DFT results

PbZnSe2 (space group R-3m) ((0001) plane strained biaxially by -1.2%) was studied in DFT (PBEsol) (remark: doubtful), where its DOS within ~0.2 eV of EF equals 0.061 states/eV per atom. Ta2N2PI (space group Pc) was studied in PBE+D3(BJ), where its average volume per atom equals 19.3 A^3/atom. A sheet of Pb2SSe (+2% uniaxial strain in its plane, at right angles to a shortest lattice vector) was studied in DFT (PBEsol), where its calculated direct gap Eg,dir equals 1.239 eV. Within r2SCAN meta-GGA, KBiZrTiO6 (space group Cm) is found to have a calculated band gap of 3.37 eV.